First-principles data

Crystal	Symmetry	Case	Method	Remark	Result
D022 Al3Hf	#139	Strukturbericht D0_22, monocrystalline, zero surface specularity, mean over crystallographic orientations	RPBE + a Boltzmann size-effect model	not checked against measurements; its bulk resistivity comes from a calculation that missed its lab check	thin-film resistivity at 295 K (5 nm thick) 24.7 μΩ cm; thin-film resistivity at 295 K (10 nm thick) 17.9 μΩ cm; thin-film resistivity at 295 K (20 nm thick) 14.2 μΩ cm; thin-film resistivity at 295 K (50 nm thick) 11.9 μΩ cm
tetragonal GeO2	-	H at an interstitial site paired with an As-on-Ge substitution, charge 0, atom: O with 2 Ge at 1.82 to 1.84 Å and 1 As at 2.10 Å, 2.1 Å from the defect	DFT-r2SCAN	-	Bader charge of O (ground state) -1.27 e; change in the Bader charge of O (from the perfect crystal) 0.02 e
a-InGaZnO (In:Ga:Zn = 4:1:1)	-	In atom (with a share of the trapped electrons; neighbours O at 2.12, 2.16, 2.24, 2.46 and 2.51 Å; nearest metal In at 2.81 Å; 3.75 Å from the defect) at interstitial H (charge -1; as a hydroxyl; nearest metals Ga at 2.3 Å, In at 2.4 Å, In at 2.6 Å, Zn at 2.7 Å and In at 2.7 Å)	DFT-r2SCAN	not checked against measurements; a learned potential made the glass; metals trap two of the electrons, and in HSE06 such forms are almost never as stable as charge +1; without the cell's charged background, about 0.2 eV higher per unit of positive charge; with the core hole its sign may differ	initial-state In 1s binding-energy shift (relative to its element's mean in the defect-free film) 0.24 eV; initial-state In 1s binding-energy shift (relative to the same atom without the defect) 0.46 eV
wurtzite-structure AlN with 8.33% of its cation sites occupied by Lu	-	(0001) layer biaxially strained by -2%, one Al44Lu4N48 quasirandom cell, no configurational averaging	DFT-r2SCAN	not checked against measurements	lattice constant a 3.097 Å; lattice constant c 5.085 Å
clean Mo(110)	-	Mo(CO)6 adsorbed on a full inhibitor layer of isopropanol (bound by iPrOH → C3H7O* + ½ H2; 3.9 per nm²), less one molecule per cell,, at a gas pressure of 10 Pa, in a 1.54 nm² simulation cell	transition-state theory on rev-vdW-DF2//r²SCAN+rVV10	not checked against measurements; with estimated vibrations	log10 of the equilibrium fractional coverage by the intact molecule, ignoring reactions (250 °C) -11.8
a-Ga-Zn-O (cation ratio Ga:Zn = 1:2)	-	O atom (bonded to 2 Ga and 2 Zn at 1.87 to 2.21 Å), melt-quench model no. 2, without defects	HSE06 on r²SCAN geometries	such values missed their lab check; a learned potential made the glass	quadrupole coupling C_Q of ¹⁷O 1.64 MHz
neutral Na atom interacting with a neutral Ca atom in vacuum	-	lowest-energy electronic solution found, vs. two non-interacting atoms	scalar-relativistic CCSD(T)	not checked against measurements	interaction energy (0.125 Å apart) 11012.3 eV; interaction energy (0.15 Å apart) 8050.0 eV; interaction energy (0.2 Å apart) 4656.5 eV; interaction energy (0.25 Å apart) 2918.8 eV; interaction energy (0.3 Å apart) 1962.5 eV; interaction energy (0.35 Å apart) 1401.5 eV
otherwise clean Si(001)-2×1, with one C atom in the nearest like top site that isn't bonded to the site	-	reaction GeH3* → GeH2* + H* (decomposition of an adsorbed fragment; the group's H moves to a surface Si atom that is three or more bonds from its site, and its Ge atom bonds to a surface Si atom that is bonded to its site) at the two atoms of one dimer (Si-GeH3 and Si-H), 2.36 nm² cell	r²SCAN+rVV10	a bare dimer is flat rather than buckled in some state	length of the new H-Si bond in the product 1.49 Å; length of the new Ge-Si bond in the product 2.38 Å